Calculated properties

With rVV10, we obtain for W₄S₅Se₃ (Pm) a mass per unit volume of 7.784 g/cm^3, a mean nearest-neighbour distance of 2.479 angstrom, a lattice constant a of 5.929 angstrom, a length of lattice vector b of 3.288 angstrom, a unit-cell edge length c of 12.40 angstrom and an angle β between the conventional lattice vectors a and c of 90.40 deg.
With PBEsol, we obtain for Ga₅Sb₃N₆As₂ (P3m1) a mass per unit volume of 6.170 g/cm^3, a mean nearest-neighbour distance of 2.105 angstrom, a lattice constant a of 3.269 angstrom, a unit-cell edge length c of 27.56 angstrom and a mean first-shell distance ⟨R⟩ for the Sb site of 2.384 angstrom.
With r²SCAN+D3(BJ), we obtain for Al₂TeSe (R3m) a mass per unit volume of 3.863 g/cm^3, a mean nearest-neighbour distance of 2.544 angstrom, a lattice constant a of 3.913 angstrom, a unit-cell edge length c of 25.34 angstrom and an average distance from the Al site to its 4 nearest neighbors of 2.561 angstrom.
Calculations on AuAlS₂ (I-42d) with r2SCAN yield a mass per unit volume of 5.742 g/cm^3, a mean nearest-neighbour distance of 2.327 angstrom, a lattice constant a of 5.621 angstrom, a unit-cell edge length c of 10.54 angstrom and an average distance from the Au site to its 4 nearest neighbors of 2.520 angstrom.